DFT results

Within HSE06, an interstitial Mg atom in rutile germania (q = +2) is found to have an on-site spring constant k_min of magnesium in the most compliant direction of 7.9 eV/Å², an intermediate principal value of the onsite force-constant tensor Φii of the magnesium atom of 18.9 eV/Å² and a largest eigenvalue of the on-site force-constant matrix of Mg of 41.1 eV/Å².